{"compound": "Fe2RhAu", "system": "thin film exposing the (100) face, about 8 Å thick ({110} on the underlying tetragonal axes)", "method": "vdW-DF-C09", "work function [eV]": 4.60}